Computed values

r²SCAN-L run on Zn2ScMg [Fm-3m, no. 225] finished: volume = 17.4 Å³ per atom
rev-vdW-DF2 run on ZnSnS2 [R3m, no. 160], (0001) in-plane biaxial strain of +1.5% finished: volume = 25.1 Å³ per atom